Relaxed structures from a DFT study of interstitial Zn at the 90° Shockley partial in Si (Fd-3m)

They can include metastable forms and reference structures, such as a clean host or a free molecule. Learned potentials proposed many of the starting structures, and made any amorphous part.

The defect in the dipole's cell (Si576Zn), relaxed in r2SCAN:
577
Lattice="18.8433 -18.9121 -0.0004 21.0148 18.9121 -0.0003 0 0 15.3992" pbc="T T T"
Si 16.46 -12.993 0.042
Si 23.087 -12.99 0.043
Si 18.674 -12.206 0.036
Si 25.258 -12.154 0.037
Si 11.934 -9.847 0.027
Si 7.475 -6.657 0.049
Si 9.706 -5.79 0.045
Si 30.721 5.835 0.039
Si 32.964 6.666 0.04
Si 26.254 9.054 0
Si 28.493 9.855 0.031
Si 15.171 12.174 0.035
Si 21.757 12.21 0.036
Si 17.348 12.997 0.041
Si 23.972 12.997 0.046
Si 21.014 -16.152 0.097
Si 16.566 -15.352 0.082
Si 9.696 -3.373 0.067
Si 31.76 -2.853 0.09
Si 5.072 -2.749 0.105
Si 35.374 2.745 0.095
Si 8.649 2.9 0.128
Si 30.735 3.417 0.084
Si 4.346 3.569 0.099
Si 17.258 15.347 0.093
Si 23.876 15.357 0.087
Si 19.433 16.16 0.093
Si 37.973 -0.394 0.178
Si 2.492 0.403 0.186
Si 35.718 0.393 0.224
Si 4.747 -0.392 0.256
Si 31.325 -0.561 0.474
Si 9.093 0.621 0.53
Si 11.359 0.631 1.425
Si 28.967 -0.621 1.467
Si 15.734 -0.395 1.695
Si 26.408 -3.602 1.823
Si 13.145 -3.475 1.824
Si 19.885 -3.545 1.837
Si 28.617 -2.906 1.803
Si 15.444 -2.742 1.822
Si 22.117 -2.741 1.833
Si 22.344 -0.386 1.793
Si 17.992 0.396 1.763
Si 24.577 0.412 1.773
Si 18.277 2.744 1.821
Si 24.935 2.748 1.846
Si 11.776 2.913 1.785
Si 20.513 3.55 1.837
Si 13.989 3.6 1.805
Si 14.052 5.939 1.845
Si 15.294 -9.84 1.926
Si 21.943 -9.848 1.919
Si 28.521 -9.791 1.868
Si 17.525 -9.057 1.917
Si 24.138 -9.042 1.911
Si 30.736 -6.78 1.864
Si 17.554 -6.694 1.878
Si 24.153 -6.701 1.874
Si 13.083 -5.856 1.878
Si 19.785 -5.904 1.872
Si 26.357 -5.935 1.855
Si 27.239 3.48 1.875
Si 20.627 5.909 1.871
Si 27.329 5.861 1.885
Si 16.257 6.707 1.868
Si 22.86 6.7 1.882
Si 9.687 6.805 1.862
Si 16.281 9.051 1.907
Si 22.897 9.062 1.918
Si 11.904 9.816 1.868
Si 25.13 9.845 1.93
Si 18.479 9.853 1.917
Si 17.703 -16.145 2.016
Si 19.898 -15.35 2.014
Si 13.096 -13.019 1.974
Si 19.789 -12.996 1.968
Si 15.322 -12.21 1.961
Si 21.985 -12.201 1.962
Si 10.814 -9.03 1.955
Si 10.826 -6.624 1.958
Si 32.909 -5.955 1.952
Si 6.32 -5.888 1.98
Si 32.846 -3.615 2.012
Si 6.249 -3.515 2.017
Si 34.989 -2.755 2.017
Si 8.468 -2.649 2.027
Si 31.966 2.666 2.029
Si 5.443 2.769 2.034
Si 34.191 3.522 2.002
Si 7.57 3.664 2.04
Si 7.51 5.996 1.968
Si 29.589 6.627 1.964
Si 29.607 9.032 1.957
Si 18.445 12.206 1.959
Si 25.109 12.216 1.965
Si 20.643 13.002 1.967
Si 20.543 15.357 2.011
Si 22.739 16.151 2.02
Si 1.425 -0.4 2.105
Si 39.034 0.409 2.098
Si 34.615 -0.409 2.161
Si 5.814 0.422 2.205
Si 8.091 -0.311 2.389
Si 32.325 0.327 2.356
Si 12.37 -0.304 3.42
Si 27.986 0.309 3.447
Si 25.705 -0.396 3.636
Si 14.661 0.407 3.595
Si 29.642 -3.743 3.745
Si 25.408 -2.743 3.739
Si 12.023 -2.646 3.741
Si 19.05 -0.4 3.705
Si 21.293 0.41 3.722
Si 14.993 2.752 3.723
Si 17.214 3.54 3.749
Si 10.774 3.763 3.735
Si 18.638 -9.844 3.847
Si 25.225 -9.823 3.84
Si 14.168 -9.052 3.847
Si 20.851 -9.05 3.839
Si 27.422 -9.048 3.797
Si 14.194 -6.671 3.808
Si 20.878 -6.692 3.802
Si 27.421 -6.729 3.782
Si 29.64 -6.048 3.778
Si 16.447 -5.905 3.798
Si 23.092 -5.889 3.795
Si 16.542 -3.542 3.755
Si 23.188 -3.534 3.759
Si 18.801 -2.753 3.759
Si 28.385 2.642 3.765
Si 21.589 2.759 3.764
Si 23.848 3.551 3.775
Si 17.321 5.897 3.788
Si 23.963 5.912 3.805
Si 10.78 6.068 3.775
Si 12.998 6.746 3.774
Si 19.536 6.699 3.8
Si 26.22 6.674 3.816
Si 13.001 9.067 3.794
Si 19.571 9.057 3.837
Si 15.195 9.849 3.831
Si 21.786 9.85 3.848
Si 21.015 -16.152 3.946
Si 16.56 -15.35 3.932
Si 16.459 -12.991 3.892
Si 23.086 -12.992 3.893
Si 18.674 -12.203 3.886
Si 25.257 -12.156 3.888
Si 11.929 -9.854 3.879
Si 7.476 -6.657 3.899
Si 9.706 -5.79 3.895
Si 9.697 -3.374 3.916
Si 35.363 2.756 3.943
Si 30.72 3.375 3.916
Si 4.346 3.568 3.948
Si 30.716 5.791 3.895
Si 32.949 6.658 3.894
Si 26.254 9.055 3.851
Si 28.494 9.856 3.882
Si 15.163 12.186 3.873
Si 21.757 12.21 3.885
Si 17.342 13.005 3.885
Si 23.973 12.997 3.895
Si 17.244 15.357 3.934
Si 23.878 15.356 3.936
Si 19.422 16.161 3.939
Si 31.768 -2.871 3.96
Si 5.073 -2.749 3.954
Si 37.949 -0.393 4.019
Si 2.496 0.403 4.034
Si 8.649 2.9 3.977
Si 4.75 -0.392 4.105
Si 35.686 0.399 4.069
Si 31.308 -0.594 4.353
Si 9.094 0.622 4.379
Si 29.045 -0.611 5.286
Si 11.359 0.632 5.274
Si 15.729 -0.395 5.55
Si 28.643 -2.895 5.648
Si 22.391 -0.386 5.628
Si 17.985 0.397 5.621
Si 24.65 0.405 5.584
Si 11.775 2.914 5.635
Si 28.521 -9.793 5.719
Si 30.736 -6.78 5.714
Si 17.556 -6.693 5.727
Si 24.162 -6.692 5.723
Si 13.083 -5.856 5.729
Si 19.788 -5.901 5.722
Si 26.367 -5.921 5.703
Si 26.428 -3.583 5.668
Si 13.144 -3.475 5.675
Si 19.892 -3.543 5.686
Si 15.442 -2.742 5.674
Si 22.127 -2.736 5.682
Si 18.274 2.746 5.674
Si 24.962 2.749 5.687
Si 27.265 3.481 5.692
Si 13.988 3.601 5.655
Si 20.509 3.551 5.691
Si 14.051 5.94 5.695
Si 20.626 5.909 5.722
Si 27.335 5.861 5.735
Si 16.256 6.709 5.714
Si 22.859 6.702 5.734
Si 9.688 6.803 5.713
Si 11.904 9.816 5.718
Si 13.094 -13.019 5.824
Si 19.791 -12.993 5.817
Si 15.321 -12.211 5.811
Si 21.988 -12.197 5.812
Si 15.295 -9.84 5.776
Si 21.948 -9.843 5.769
Si 17.526 -9.056 5.767
Si 10.814 -9.029 5.805
Si 24.143 -9.035 5.761
Si 10.826 -6.624 5.808
Si 32.915 -5.971 5.808
Si 6.32 -5.887 5.829
Si 7.51 5.996 5.819
Si 29.595 6.626 5.809
Si 29.61 9.031 5.807
Si 16.279 9.054 5.75
Si 22.897 9.064 5.769
Si 25.13 9.846 5.78
Si 18.477 9.855 5.764
Si 18.443 12.209 5.803
Si 25.109 12.217 5.814
Si 20.642 13.002 5.814
Si 17.703 -16.143 5.863
Si 19.899 -15.349 5.861
Si 32.855 -3.639 5.87
Si 6.25 -3.515 5.866
Si 34.99 -2.758 5.869
Si 8.469 -2.649 5.877
Si 1.423 -0.4 5.946
Si 39.03 0.409 5.934
Si 31.962 2.656 5.872
Si 5.445 2.769 5.883
Si 34.184 3.521 5.857
Si 7.571 3.664 5.889
Si 20.541 15.358 5.855
Si 22.738 16.151 5.866
Si 34.626 -0.41 6.022
Si 5.819 0.423 6.052
Si 8.094 -0.311 6.237
Si 32.341 0.317 6.213
Si 12.366 -0.303 7.271
Si 28.048 0.311 7.297
Si 14.655 0.408 7.447
Si 19.07 -0.399 7.547
Si 25.749 -0.394 7.474
Si 27.424 -9.042 7.647
Si 27.426 -6.722 7.631
Si 29.645 -6.042 7.629
Si 16.45 -5.902 7.647
Si 23.098 -5.884 7.644
Si 29.652 -3.736 7.598
Si 16.546 -3.539 7.604
Si 23.201 -3.528 7.608
Si 18.807 -2.751 7.607
Si 25.424 -2.737 7.588
Si 12.021 -2.646 7.591
Si 21.324 0.409 7.557
Si 28.398 2.654 7.604
Si 14.99 2.752 7.573
Si 21.601 2.76 7.609
Si 17.211 3.545 7.6
Si 23.864 3.548 7.616
Si 10.774 3.762 7.586
Si 17.319 5.902 7.637
Si 10.78 6.068 7.626
Si 12.997 6.748 7.625
Si 19.535 6.701 7.649
Si 13 9.069 7.646
Si 16.463 -12.989 7.741
Si 23.088 -12.989 7.742
Si 18.677 -12.201 7.735
Si 25.259 -12.153 7.737
Si 11.931 -9.851 7.729
Si 18.641 -9.841 7.696
Si 25.228 -9.82 7.69
Si 14.17 -9.049 7.697
Si 20.855 -9.047 7.689
Si 7.475 -6.656 7.749
Si 14.196 -6.668 7.658
Si 20.884 -6.689 7.651
Si 9.705 -5.79 7.745
Si 30.721 5.793 7.743
Si 23.968 5.91 7.653
Si 26.223 6.676 7.663
Si 32.952 6.662 7.744
Si 19.571 9.058 7.684
Si 26.255 9.056 7.7
Si 15.199 9.837 7.682
Si 21.786 9.851 7.697
Si 28.494 9.857 7.73
Si 15.172 12.169 7.724
Si 21.757 12.21 7.733
Si 17.346 13.001 7.734
Si 23.973 12.996 7.743
Si 21.018 -16.151 7.792
Si 16.566 -15.348 7.78
Si 9.695 -3.373 7.766
Si 31.783 -2.878 7.814
Si 5.074 -2.749 7.802
Si 35.371 2.757 7.789
Si 8.649 2.9 7.828
Si 30.733 3.377 7.764
Si 4.349 3.57 7.796
Si 17.253 15.352 7.781
Si 23.878 15.356 7.783
Si 19.43 16.16 7.787
Si 4.753 -0.392 7.95
Si 37.97 -0.393 7.864
Si 2.501 0.405 7.873
Si 35.716 0.403 7.913
Si 31.351 -0.598 8.221
Si 9.091 0.622 8.231
Si 11.356 0.632 9.126
Si 29.085 -0.602 9.156
Si 15.732 -0.395 9.394
Si 24.677 0.405 9.426
Si 26.441 -3.574 9.52
Si 13.145 -3.474 9.524
Si 19.898 -3.539 9.534
Si 28.658 -2.883 9.502
Si 15.443 -2.741 9.521
Si 22.135 -2.733 9.529
Si 22.41 -0.384 9.472
Si 17.991 0.398 9.46
Si 18.277 2.747 9.52
Si 24.972 2.751 9.534
Si 11.774 2.913 9.486
Si 27.275 3.485 9.536
Si 13.987 3.601 9.506
Si 20.514 3.551 9.535
Si 14.051 5.94 9.545
Si 15.298 -9.838 9.626
Si 21.951 -9.84 9.618
Si 28.521 -9.789 9.57
Si 17.529 -9.053 9.616
Si 24.146 -9.031 9.61
Si 30.737 -6.773 9.568
Si 17.559 -6.69 9.577
Si 24.168 -6.686 9.573
Si 13.083 -5.855 9.578
Si 19.792 -5.899 9.571
Si 26.373 -5.913 9.553
Si 20.627 5.91 9.57
Si 27.338 5.864 9.582
Si 16.256 6.709 9.568
Si 22.861 6.7 9.582
Si 9.687 6.806 9.563
Si 16.28 9.053 9.605
Si 22.897 9.063 9.618
Si 11.903 9.821 9.57
Si 25.13 9.846 9.629
Si 18.48 9.851 9.613
Si 17.714 -16.141 9.707
Si 19.907 -15.346 9.709
Si 13.101 -13.017 9.671
Si 19.795 -12.991 9.665
Si 15.326 -12.208 9.66
Si 21.991 -12.194 9.661
Si 10.815 -9.027 9.655
Si 10.827 -6.622 9.658
Si 32.924 -5.985 9.655
Si 6.319 -5.887 9.679
Si 32.877 -3.659 9.71
Si 6.248 -3.514 9.716
Si 35.005 -2.763 9.716
Si 8.468 -2.649 9.727
Si 31.977 2.655 9.719
Si 5.443 2.77 9.733
Si 34.195 3.524 9.702
Si 7.57 3.665 9.74
Si 7.51 5.997 9.669
Si 29.596 6.632 9.653
Si 29.61 9.035 9.655
Si 18.448 12.203 9.65
Si 25.108 12.217 9.664
Si 20.645 13.001 9.663
Si 20.547 15.356 9.703
Si 22.743 16.151 9.714
Si 1.441 -0.399 9.789
Si 39.06 0.415 9.771
Si 34.666 -0.413 9.857
Si 5.811 0.422 9.904
Si 8.089 -0.311 10.089
Si 32.398 0.322 10.064
Si 12.369 -0.303 11.12
Si 28.051 0.325 11.149
Si 25.754 -0.388 11.333
Si 14.66 0.408 11.294
Si 25.427 -2.731 11.437
Si 12.022 -2.646 11.44
Si 19.066 -0.399 11.389
Si 21.318 0.408 11.394
Si 14.993 2.752 11.422
Si 17.214 3.543 11.448
Si 10.773 3.763 11.436
Si 18.643 -9.839 11.546
Si 25.229 -9.817 11.54
Si 14.171 -9.049 11.546
Si 20.857 -9.045 11.538
Si 27.425 -9.037 11.498
Si 14.197 -6.668 11.507
Si 20.885 -6.687 11.5
Si 27.428 -6.715 11.483
Si 29.645 -6.027 11.484
Si 16.45 -5.902 11.495
Si 23.1 -5.881 11.493
Si 29.668 -3.717 11.455
Si 16.545 -3.539 11.452
Si 23.203 -3.525 11.457
Si 18.805 -2.751 11.452
Si 28.405 2.659 11.453
Si 21.6 2.758 11.456
Si 23.863 3.544 11.462
Si 17.321 5.9 11.487
Si 23.968 5.908 11.502
Si 10.78 6.068 11.475
Si 12.998 6.747 11.475
Si 19.536 6.7 11.499
Si 26.223 6.673 11.512
Si 13.002 9.068 11.495
Si 19.571 9.058 11.536
Si 15.199 9.842 11.536
Si 21.786 9.85 11.547
Si 21.016 -16.151 11.645
Si 16.579 -15.346 11.626
Si 16.468 -12.987 11.589
Si 23.088 -12.989 11.593
Si 18.68 -12.199 11.585
Si 25.259 -12.152 11.587
Si 11.933 -9.85 11.578
Si 7.475 -6.656 11.599
Si 9.706 -5.789 11.594
Si 9.695 -3.372 11.616
Si 31.817 -2.892 11.648
Si 35.39 2.755 11.627
Si 30.742 3.391 11.602
Si 4.347 3.57 11.648
Si 30.725 5.804 11.584
Si 32.956 6.664 11.59
Si 26.254 9.055 11.551
Si 28.493 9.858 11.579
Si 15.172 12.176 11.582
Si 21.757 12.21 11.585
Si 17.353 12.991 11.581
Si 23.972 12.997 11.595
Si 17.266 15.338 11.623
Si 23.877 15.357 11.635
Si 19.438 16.158 11.634
Si 5.072 -2.748 11.654
Si 38.01 -0.391 11.698
Si 2.493 0.404 11.732
Si 35.778 0.409 11.725
Si 8.648 2.9 11.678
Si 4.748 -0.392 11.805
Si 31.412 -0.617 12.028
Si 9.091 0.621 12.08
Si 29.056 -0.562 13.026
Si 11.358 0.631 12.975
Si 15.735 -0.395 13.243
Si 22.381 -0.389 13.316
Si 17.994 0.397 13.308
Si 24.637 0.398 13.27
Si 11.775 2.913 13.335
Si 28.522 -9.79 13.418
Si 30.741 -6.774 13.414
Si 17.555 -6.693 13.425
Si 24.168 -6.682 13.423
Si 13.084 -5.855 13.427
Si 19.787 -5.903 13.419
Si 26.375 -5.901 13.404
Si 26.443 -3.556 13.373
Si 13.146 -3.474 13.373
Si 19.89 -3.543 13.381
Si 28.668 -2.866 13.366
Si 15.444 -2.741 13.37
Si 22.123 -2.739 13.375
Si 18.278 2.746 13.369
Si 24.957 2.741 13.385
Si 27.255 3.476 13.373
Si 13.988 3.6 13.355
Si 20.515 3.55 13.384
Si 14.052 5.939 13.395
Si 20.627 5.909 13.42
Si 27.335 5.858 13.433
Si 16.257 6.708 13.417
Si 22.861 6.699 13.43
Si 9.688 6.805 13.412
Si 11.905 9.82 13.417
Si 13.101 -13.02 13.517
Si 19.793 -12.992 13.517
Si 15.327 -12.212 13.509
Si 21.99 -12.194 13.511
Si 15.296 -9.84 13.475
Si 21.951 -9.839 13.468
Si 17.527 -9.056 13.465
Si 10.815 -9.027 13.503
Si 24.147 -9.028 13.46
Si 10.827 -6.622 13.507
Si 32.923 -5.972 13.517
Si 6.32 -5.887 13.529
Si 31.992 2.665 13.548
Si 34.229 3.518 13.549
Si 7.51 5.997 13.518
Si 29.593 6.632 13.495
Si 29.609 9.036 13.504
Si 16.281 9.052 13.456
Si 22.897 9.062 13.468
Si 25.129 9.846 13.479
Si 18.479 9.854 13.466
Si 18.446 12.207 13.507
Si 25.108 12.217 13.515
Si 20.644 13.002 13.515
Si 17.707 -16.143 13.563
Si 19.902 -15.348 13.562
Si 32.875 -3.638 13.574
Si 6.248 -3.515 13.567
Si 35.026 -2.789 13.56
Si 8.468 -2.649 13.577
Si 39.037 0.409 13.642
Si 5.443 2.77 13.584
Si 7.57 3.665 13.59
Si 20.544 15.357 13.558
Si 22.74 16.151 13.568
Si 1.427 -0.399 13.651
Si 34.78 -0.438 13.664
Si 5.812 0.423 13.755
Si 8.09 -0.311 13.939
Si 32.545 0.283 13.857
Zn 30.159 1.1 14.445
Si 12.37 -0.303 14.969
Si 27.808 0.251 15.042
Si 14.662 0.407 15.143
Si 19.063 -0.399 15.242
Si 25.565 -0.435 15.233
Si 21.313 0.409 15.249
Si 27.422 -9.042 15.345
Si 20.871 -6.7 15.35
Si 27.422 -6.722 15.33
Si 29.642 -6.046 15.329
Si 16.45 -5.902 15.346
Si 23.081 -5.902 15.344
Si 29.643 -3.74 15.307
Si 23.167 -3.553 15.308
Si 16.546 -3.539 15.302
Si 18.805 -2.751 15.303
Si 25.381 -2.775 15.296
Si 12.023 -2.646 15.29
Si 28.318 2.657 15.321
Si 14.993 2.751 15.271
Si 21.596 2.758 15.307
Si 17.215 3.541 15.298
Si 23.858 3.547 15.313
Si 10.774 3.762 15.285
Si 17.321 5.899 15.337
Si 10.78 6.068 15.325
Si 12.998 6.746 15.324
Si 19.537 6.699 15.349
Si 13.002 9.067 15.344
Si 18.635 -9.847 15.396
Si 25.226 -9.82 15.389
Si 20.848 -9.055 15.388
Si 14.172 -9.047 15.396
Si 14.197 -6.667 15.357
Si 23.965 5.909 15.351
Si 26.22 6.672 15.361
Si 19.571 9.057 15.387
Si 15.199 9.84 15.387
Si 21.786 9.85 15.397
